r2SCAN shifted to the HSE06 gap run on BiCuNiS3 [P212121] finished: na(589 nm) = 3.75, refractive index along the b axis at 589 nm = 4.72, refractive index at 589 nm for light polarized along c = 4.35